Calculated properties

harmonic transition-state theory on rev-vdW-DF2 gives the reaction Al(hfac)Cl2* → Al(hfac)Cl* + Cl* on Al/Cu-terminated η2-CuAl(001) (axes b < c < a) (hfac: hexafluoroacetylacetonate) (remark: this method missed its lab check on barriers) a log10 of the forward rate constant in s⁻¹ (200 °C) of 11.9, a log10 of the forward rate constant in s⁻¹ (300 °C) of 12.0, a log10 of the forward rate constant in s⁻¹ (400 °C) of 12.1, a log10 of the backward rate constant in s⁻¹ (300 °C, per site at unit coverages) of 9.1 and a log10 of the reaction probability per collision from the gas (300 °C) of 0.0.

G0W0@ωB97X-D3(BJ)//ωB97X-D3(BJ) gives gaseous Cu(OMe)2 (name: dimethoxocopper) (remark: not checked against measurements) a binding energy of occupied level 13 (counted from the highest, with levels of like energy grouped) of 13.8 eV, a binding energy of occupied level 14 (counted from the highest, with levels of like energy grouped) of 14.7 eV, a binding energy of occupied level 15 (counted from the highest, with levels of like energy grouped) of 15.1 eV, a binding energy of occupied level 16 (counted from the highest, with levels of like energy grouped) of 15.1 eV, a binding energy of occupied level 17 (counted from the highest, with levels of like energy grouped) of 15.2 eV and a binding energy of occupied level 18 (counted from the highest, with levels of like energy grouped) of 15.2 eV.

RPBE//rev-vdW-DF2 predicts that the decomposition of surface-bound HCOOH to surface-bound CHOH and O on Ru(0001) already carrying 9.8 O adatoms per nm² (lateral cell area: 1.02 nm²) (remark: not checked against measurements) has a reaction energy (each species adsorbed separately) of 0.82 eV.

r2SCAN ΔSCF gives Sn on In's site next to a vacancy of Ga in CuAu-I ordered InGaAs2 (P-4m2) (In and Ga in alternate (001) planes (the real alloy is mostly random), charge -2, atom: As with 1 Ga at 2.42 Å and 2 In at 2.60 Å, 2.2 Å from the defect) (remark: such values missed their lab check; one k-point can split like atoms by about 0.3 eV) a core-level As 3d binding-energy shift (relative to the perfect crystal) of -1.02 eV, an initial-state part of the As 3d shift (relative to the perfect crystal) of -0.98 eV and a final-state (screening) part of the As 3d shift (relative to the perfect crystal) of -0.04 eV.

G0W0@ωB97X-D3(BJ)//ωB97X-D3(BJ) predicts that gaseous GeCl4(NMe3) (name: tetrachloro(trimethylamine)germanium) has a binding energy of occupied level 13 (counted from the highest, with levels of like energy grouped) of 18.1 eV.

ωB97X-D3(BJ) gives the gas-phase protolysis MoO2(CH3O)Cl + CH3OH → MoO2(CH3O)2 + HCl a Mo-O distance (new bond in the first product) of 1.85 Å, a Mo-O Mayer bond order (new bond in the first product) of 0.89, a Hirshfeld charge on the Mo in the first product of 1.00 e, a H-Cl distance (new bond in the second product) of 1.28 Å and a H-Cl Mayer bond order (new bond in the second product) of 0.99.

LAK on r2SCAN geometries gives an O atom (bonded to 1 Ga and 2 Zn; 3.78 Å from the defect) at an O vacancy with one H 3.8 Å away (charge -1; as H on metal; the missing O was bonded to 2 Ga and 1 Zn; the metals nearest to the vacant site are Zn at 1.7 Å, Ga at 1.8 Å, Zn at 2.1 Å, Zn at 2.4 Å and Zn at 2.8 Å) in amorphous Ga-Zn oxide (Ga:Zn = 1:2) (remark: such values missed their lab check; a learned potential made the glass; metals trap two of the electrons, and in HSE06 such forms are almost never as stable as charge +1) a quadrupole coupling C_Q of ¹⁷O of 4.94 MHz.

HSE06 predicts that La_Hf–Si_Hf in HfSiO4 (I41/amd, tetragonal) (charge -2, spin 1/2, about C1 symmetry, nucleus: O with 2 Si at 1.64 to 1.77 Å and 1 La at 2.41 Å, 1.77 Å from the atom with the most spin) has a net p spin on the atom (in its PAW sphere) of 0.039 electrons.

r2SCAN predicts that an O atom (bonded to 2 In, 1 Ga and 1 Zn; to 1 In, 1 Ga and 1 Zn without the defect; 2.48 Å from the defect) at interstitial H (charge -1; as H on metal; nearest metals In at 1.8 Å, Zn at 2.4 Å, Zn at 2.5 Å, In at 2.8 Å and Zn at 3.0 Å) in a-InGaZnO (In:Ga:Zn = 2:1:3) (remark: such values missed their lab check; a learned potential made the glass; usually not the lowest form at this charge) has a quadrupole coupling C_Q of ¹⁷O of -5.04 MHz and a field-gradient asymmetry η of 0.56.

HSE06 gives a vanadium dopant on a niobium site in B-Nb2O5 (C2/c, monoclinic) (remark: this charge state isn't settled) a distance from the V atom to its nearest neighbour, O (charge +4) of 1.59 Å and a displacement of the V atom from the lattice site (charge +4) of 0.41 Å.

PBE0-D3(BJ)/SMD//B3LYP-D4 predicts that the 2HF-mediated cleavage of the Si–N bond in the SiO_xN_y cluster Si(OSiH3)(NH2)2–NHSiH3 in aqueous solution (3 extra explicit H2O, [preassociated etchant] = 1 M, associative mechanism) (remark: this method missed its lab check; the change with temperature is unreliable; probably overstates the barrier, as another protonated group would leave first; another path, with a much lower barrier, may be taken instead; ωB97M-V's Si-N barriers are far below those from measured etch rates) has a log10 of the Eyring rate per bond in s⁻¹ (80 °C, 1 mol/L of preassociated etchant) of 9.1.

r2SCAN on HSE06 geometries predicts that Mn on Sn's site in rutile SnO2 (P42/mnm) (charge +1, spin 2, about C2v symmetry, nucleus: Mn with 6 O at 1.85 to 2.05 Å, part of the defect and with the most spin) (remark: transition-metal guests' couplings missed their lab check; the orbital term is left out, and may be large) has an isotropic ⁵⁵Mn hyperfine coupling a of -88.7 MHz and an axial ⁵⁵Mn hyperfine coupling b (A∥ = a + 2b) of 3.47 MHz.

r2SCAN+rVV10 predicts that an F atom (bonded to Mo; F-Mo 1.82 Å; one of 4 alike) of intact adsorbed MoF6 on fluorinated monoclinic HfO2(-111), with 18.3 F per nm² (coverage 0.76 per nm²) (remark: the surface is metastable, as it has a lower form; a bond of the surface opens) has a height above the adsorbate-free surface's top heavy atom of 1.4 Å.

r2SCAN gives wurtzite AlN co-doped with Ca (16.7% of cation sites) and Ti (16.7% of cation sites) ((0001) film, biaxial strain ε = +1%, one Al32Ca8Ti8N48 quasirandom cell, lowest-lying unconstrained +P to −P path found, 48 f.u.) (remark: not checked against measurements) a switching barrier of 46.0 meV per formula unit.

r2SCAN predicts that osmium diffusion by exchange with a vacancy in HfC (Fm-3m, cubic) (replacing carbon, with a carbon-site vacancy as its partner) (remark: this method missed its lab check) has an activation energy of diffusion at a fixed vacancy concentration of 2.28 eV.

RPBE//r2SCAN+rVV10 predicts that InP(110) + 5.4 Br/nm² (adsorbed on the bare surface) (A = 1.47 nm² per surface cell) (remark: a rebuilt layer, which a real surface needn't reach; r2SCAN+rVV10 missed its lab check on level shifts) has a shift of the vacuum level from the unmodified surface (against the potential deep in the slab) of 1.25 eV.